Calculated properties

compound & symmetry & system & method & remark & top zone-centre optical mode [cm^-1] & expt. \\
\hline
rutile TiO2 & P42/mnm & -2.4% uniaxial strain along [001], other dimensions held & DFT (r2SCAN) & without LO-TO splitting & 837 & unstrained TiO2 (rutile, P42/mnm): highest zone-centre phonon = 826 cm⁻¹ (single crystal, B2g mode) \\